Relaxed structures from a DFT study of the reaction Ti(NMe2)4 → Ti(NMe2)3* + NMe2* (dissociative adsorption) on bare Al(111)

They can include metastable forms and reference structures, such as a clean host or a free molecule. Learned potentials proposed many of the starting structures, and made any amorphous part.

A slab (Al64C8H24N4Ti), relaxed in r2SCAN+rVV10 with the first 32 atoms held:
101
Lattice="11.281 0 0 -5.6405 9.7696 0 0 0 27.5" pbc="T T F"
Al 0 1.628 6
Al 2.82 1.628 6
Al 5.641 1.628 6
Al 8.461 1.628 6
Al -1.41 4.071 6
Al 1.41 4.071 6
Al 4.23 4.071 6
Al 7.051 4.071 6
Al -2.82 6.513 6
Al 0 6.513 6
Al 2.82 6.513 6
Al 5.641 6.513 6
Al -4.23 8.956 6
Al -1.41 8.956 6
Al 1.41 8.956 6
Al 4.23 8.956 6
Al 1.41 0.814 8.303
Al 4.23 0.814 8.303
Al 7.051 0.814 8.303
Al 9.871 0.814 8.303
Al 0 3.257 8.303
Al 2.82 3.257 8.303
Al 5.64 3.257 8.303
Al 8.461 3.257 8.303
Al -1.41 5.699 8.303
Al 1.41 5.699 8.303
Al 4.23 5.699 8.303
Al 7.051 5.699 8.303
Al -2.82 8.141 8.303
Al 0 8.141 8.303
Al 2.82 8.141 8.303
Al 5.641 8.141 8.303
Al 2.822 0.042 10.59
Al 8.458 0.003 10.58
Al -1.413 2.446 10.565
Al 1.444 2.441 10.612
Al 4.194 2.443 10.614
Al 7.05 2.447 10.566
Al -2.82 4.891 10.571
Al -0.002 4.875 10.574
Al 5.642 4.875 10.572
Al -4.219 7.331 10.565
Al -1.419 7.332 10.569
Al 1.434 7.311 10.584
Al 4.206 7.309 10.58
Al -0.003 9.763 10.569
Al 5.642 9.764 10.563
Al 2.82 4.919 10.665
Al -0.018 1.618 12.833
Al 5.646 1.619 12.836
Al -0.009 6.513 12.829
Al 5.659 6.512 12.821
Al -4.226 8.97 12.844
Al 8.455 1.624 12.893
Al -1.434 4.061 12.851
Al 1.385 4.06 12.918
Al 4.253 4.07 12.923
Al 7.072 4.069 12.854
Al -2.817 6.514 12.888
Al 1.421 8.93 12.861
Al 4.216 8.93 12.851
Al -1.415 8.968 12.855
Al 2.819 1.673 13.393
Al 2.821 6.436 13.392
N 2.783 1.787 15.364
H -0.177 4.832 15.413
N 2.874 6.307 15.356
H 5.824 3.308 15.451
H 4.991 6.388 15.547
H 4.863 1.398 15.582
H 0.668 1.69 15.573
H 0.8 6.719 15.584
H 1.493 0.122 15.669
Ti 2.823 4.041 15.676
H 4.177 7.962 15.659
H 3.822 0.003 15.872
C 1.564 1.187 15.937
C 4.101 6.896 15.922
H 1.86 8.099 15.882
C 3.91 1.091 16.01
C 1.758 7.012 16.011
H -0.77 3.532 16.448
C -0.114 4.416 16.418
C 5.744 3.705 16.463
H 6.39 4.595 16.518
N 4.376 4.04 16.797
N 1.247 4.062 16.761
H 1.581 1.25 17.029
H 4.094 6.828 17.013
H 3.928 1.302 17.086
H -0.522 5.155 17.124
H 1.739 6.794 17.086
H 6.152 2.958 17.161
C 1.285 3.545 18.117
C 4.318 4.549 18.155
H 0.499 2.792 18.262
H 2.24 3.073 18.347
H 5.098 5.305 18.314
H 3.357 5.016 18.374
H 4.488 3.748 18.89
H 1.107 4.343 18.854

A slab (Al64C8H24N4Ti), relaxed in r2SCAN+rVV10 with the first 32 atoms held:
101
Lattice="11.281 0 0 -5.6405 9.7696 0 0 0 27.5" pbc="T T F"
Al 0 1.628 6
Al 2.82 1.628 6
Al 5.641 1.628 6
Al 8.461 1.628 6
Al -1.41 4.071 6
Al 1.41 4.071 6
Al 4.23 4.071 6
Al 7.051 4.071 6
Al -2.82 6.513 6
Al 0 6.513 6
Al 2.82 6.513 6
Al 5.641 6.513 6
Al -4.23 8.956 6
Al -1.41 8.956 6
Al 1.41 8.956 6
Al 4.23 8.956 6
Al 1.41 0.814 8.303
Al 4.23 0.814 8.303
Al 7.051 0.814 8.303
Al 9.871 0.814 8.303
Al 0 3.257 8.303
Al 2.82 3.257 8.303
Al 5.64 3.257 8.303
Al 8.461 3.257 8.303
Al -1.41 5.699 8.303
Al 1.41 5.699 8.303
Al 4.23 5.699 8.303
Al 7.051 5.699 8.303
Al -2.82 8.141 8.303
Al 0 8.141 8.303
Al 2.82 8.141 8.303
Al 5.641 8.141 8.303
Al 2.82 0.042 10.6
Al 8.461 0.001 10.584
Al -1.411 2.443 10.56
Al 1.447 2.441 10.605
Al 4.194 2.441 10.605
Al 7.051 2.443 10.56
Al -2.82 4.895 10.563
Al 0.003 4.88 10.567
Al 5.638 4.879 10.569
Al -4.222 7.334 10.574
Al -1.419 7.335 10.574
Al 1.433 7.311 10.587
Al 4.207 7.311 10.587
Al -5.636 9.76 10.573
Al -0.004 9.761 10.573
Al 2.82 4.922 10.661
Al 0 1.619 12.831
Al 5.639 1.619 12.831
Al -1.429 4.069 12.827
Al 7.071 4.069 12.827
Al -0.009 6.51 12.838
Al 5.648 6.511 12.84
Al 8.46 1.627 12.891
Al 1.403 4.07 12.908
Al 4.237 4.069 12.908
Al -2.821 6.513 12.889
Al 1.421 8.93 12.865
Al 4.218 8.93 12.865
Al -4.223 8.971 12.869
Al -1.418 8.971 12.869
Al 2.82 6.44 13.426
Al 2.819 1.684 13.464
H -0.066 3.471 15.246
H 5.709 3.483 15.242
N 2.822 1.816 15.431
N 2.819 6.321 15.403
H 0.722 1.516 15.605
H 4.923 1.525 15.602
H 0.716 6.54 15.619
H 4.921 6.546 15.622
Ti 2.821 4.093 15.764
H 1.632 8.051 15.768
H 4 8.053 15.773
H 1.698 0.086 15.933
H 3.953 0.089 15.928
C 1.641 6.975 16.001
C 3.995 6.977 16.003
C 1.651 1.177 16.059
C 3.995 1.18 16.056
C -0.111 3.83 16.274
C 5.753 3.839 16.271
H -0.735 4.736 16.279
H 6.373 4.749 16.277
N 1.211 4.107 16.806
N 4.431 4.107 16.806
H -0.627 3.068 16.878
H 6.273 3.079 16.872
H 1.616 1.4 17.132
H 4.03 1.401 17.129
H 1.652 6.871 17.091
H 3.983 6.869 17.093
C 1.054 4.491 18.195
C 4.587 4.483 18.197
H 0.283 5.267 18.296
H 5.35 5.267 18.302
H 1.97 4.887 18.625
H 3.668 4.864 18.633
H 0.736 3.635 18.805
H 4.917 3.625 18.8

A slab (Al64C8H24N4Ti), relaxed in r2SCAN+rVV10 with the first 32 atoms held:
101
Lattice="11.281 0 0 -5.6405 9.7696 0 0 0 27.5" pbc="T T F"
Al 0 1.628 6
Al 2.82 1.628 6
Al 5.641 1.628 6
Al 8.461 1.628 6
Al -1.41 4.071 6
Al 1.41 4.071 6
Al 4.23 4.071 6
Al 7.051 4.071 6
Al -2.82 6.513 6
Al 0 6.513 6
Al 2.82 6.513 6
Al 5.641 6.513 6
Al -4.23 8.956 6
Al -1.41 8.956 6
Al 1.41 8.956 6
Al 4.23 8.956 6
Al 1.41 0.814 8.303
Al 4.23 0.814 8.303
Al 7.051 0.814 8.303
Al 9.871 0.814 8.303
Al 0 3.257 8.303
Al 2.82 3.257 8.303
Al 5.64 3.257 8.303
Al 8.461 3.257 8.303
Al -1.41 5.699 8.303
Al 1.41 5.699 8.303
Al 4.23 5.699 8.303
Al 7.051 5.699 8.303
Al -2.82 8.141 8.303
Al 0 8.141 8.303
Al 2.82 8.141 8.303
Al 5.641 8.141 8.303
Al 0.004 0.037 10.591
Al 2.812 0.038 10.585
Al 5.642 -0.001 10.561
Al -1.373 2.43 10.588
Al 4.193 2.431 10.585
Al 7.05 2.456 10.55
Al -2.818 4.883 10.579
Al 0.03 4.858 10.588
Al 2.79 4.863 10.591
Al 5.639 4.886 10.577
Al -4.232 7.328 10.577
Al -1.422 7.321 10.55
Al 1.413 7.33 10.561
Al 4.241 7.321 10.56
Al 2.819 9.766 10.562
Al 1.411 2.442 10.786
Al 5.654 1.626 12.809
Al 8.441 1.625 12.801
Al -1.378 4.052 12.84
Al 4.201 4.055 12.827
Al -0.007 6.532 12.801
Al 2.824 6.534 12.827
Al -1.401 8.945 12.809
Al 4.214 8.942 12.827
Al -4.232 8.989 12.827
Al 7.051 4.076 12.885
Al -2.825 6.51 12.885
Al 5.646 6.51 12.89
Al 1.408 8.957 12.898
Al -0.051 1.588 13.453
Al 2.842 1.615 13.469
Al 1.42 4.135 13.454
H 4.544 3.038 15.446
H -3.185 9.2 15.446
N -0.374 1.418 15.498
N 3.18 1.42 15.49
N 1.406 4.5 15.498
H 8.794 1.472 15.558
H -1.722 3.057 15.648
H 3.515 4.701 15.645
H -0.687 4.853 15.647
H 0.307 6.305 15.557
H -5.14 9.257 15.642
H 5.271 1.476 15.788
Ti 1.39 2.454 15.816
H 2.62 6.204 15.826
H -1.468 9.347 15.787
H 4.393 9.287 15.828
C 3.192 0.032 15.979
C 9.653 2.02 15.972
C 4.389 2.101 15.979
C 0.259 5.287 15.971
C 10.958 0.06 16.064
C 2.608 5.132 16.065
H 9.581 1.967 17.063
H 4.345 2.315 17.051
H 0.268 5.376 17.062
H -2.656 9.733 17.051
H 11.071 0.104 17.155
H 2.624 5.014 17.156
H -0.326 3.447 17.716
N 1.508 2.386 17.766
H 3.26 1.372 18.364
C 0.389 3.034 18.428
C 2.394 1.874 18.785
H -0.161 2.33 19.071
H 0.727 3.864 19.069
H 1.875 1.154 19.437
H 2.761 2.684 19.436

A slab (Al64C8H24N4Ti), relaxed in r2SCAN+rVV10 with the first 32 atoms held:
101
Lattice="11.281 0 0 -5.6405 9.7696 0 0 0 27.5" pbc="T T F"
Al 0 1.628 6
Al 2.82 1.628 6
Al 5.64 1.628 6
Al 8.461 1.628 6
Al -1.41 4.071 6
Al 1.41 4.071 6
Al 4.23 4.071 6
Al 7.051 4.071 6
Al -2.82 6.513 6
Al 0 6.513 6
Al 2.82 6.513 6
Al 5.64 6.513 6
Al -4.23 8.956 6
Al -1.41 8.956 6
Al 1.41 8.956 6
Al 4.23 8.956 6
Al 1.41 0.814 8.303
Al 4.23 0.814 8.303
Al 7.051 0.814 8.303
Al 9.871 0.814 8.303
Al 0 3.257 8.303
Al 2.82 3.257 8.303
Al 5.64 3.257 8.303
Al 8.461 3.257 8.303
Al -1.41 5.699 8.303
Al 1.41 5.699 8.303
Al 4.23 5.699 8.303
Al 7.051 5.699 8.303
Al -2.82 8.141 8.303
Al 0 8.141 8.303
Al 2.82 8.141 8.303
Al 5.64 8.141 8.303
Al 2.823 0.002 10.575
Al 11.277 -0.001 10.578
Al -1.41 2.441 10.579
Al 1.412 2.442 10.586
Al 4.228 2.444 10.581
Al 7.051 2.444 10.584
Al 0.002 4.887 10.581
Al 2.821 4.89 10.587
Al 5.64 4.887 10.589
Al 8.459 4.886 10.587
Al -1.41 7.324 10.587
Al 1.412 7.327 10.592
Al 4.229 7.326 10.593
Al 7.049 7.322 10.583
Al 0.002 9.767 10.579
Al 2.819 9.767 10.588
Al 0.003 1.63 12.898
Al 2.816 1.627 12.912
Al 5.639 1.628 12.884
Al 8.458 1.626 12.895
Al -1.411 4.07 12.882
Al 1.415 4.072 12.894
Al 4.231 4.074 12.897
Al 7.05 4.069 12.909
Al -2.82 6.51 12.911
Al 0.001 6.514 12.906
Al 2.822 6.516 12.919
Al 5.642 6.514 12.913
Al -4.226 8.954 12.866
Al -1.412 8.951 12.885
Al 1.408 8.955 12.907
Al 4.23 8.957 12.904
H 4.59 0.287 15.619
H 9.615 2.481 15.689
H 4.486 2.761 15.687
H 0.016 4.301 15.655
H -4.846 9.569 15.692
H -4.408 7.963 16.291
H 5.191 8.529 16.391
C -5.039 8.842 16.496
C 4.081 0.267 16.599
H -2.154 9.123 16.649
C 9.991 2.194 16.687
C 4.029 2.65 16.685
C 0.301 3.974 16.67
H 9.852 1.117 16.801
N 3.255 1.436 16.787
H 1.349 4.249 16.818
N 0.097 2.557 16.852
H 3.408 3.534 16.857
H 4.876 0.203 17.361
H 4.851 2.669 17.418
H 9.349 2.703 17.423
H -0.303 4.564 17.378
Ti 1.491 1.442 17.585
N -4.766 9.433 17.785
H -4.379 7.645 18.831
H 5.229 8.213 18.925
C 6.276 8.548 18.895
N 1.765 2.112 19.351
H 3.727 1.381 19.484
H -0.131 2.981 19.547
H -4.781 9.057 19.832
C 3 1.932 20.083
C 0.788 2.85 20.12
H 3.448 2.898 20.362
H 1.164 3.845 20.401
H 2.835 1.373 21.016
H 0.535 2.325 21.054
